r2SCAN-D4/SMD//B3LYP-D4 with 12 explicit outer waters gives the aqueous-phase ligand exchange between [B(OH)₃] and H₄SiO₄ yielding [B(H₃SiO₄)(OH)₂] + H₂O (ligand, in any protonation state: silicate) (remark: not checked against measurements, and ωB97M-V/SMD's mean absolute error on binding constants is 1.8 log units) a log10 equilibrium constant (25 °C) of 0.0.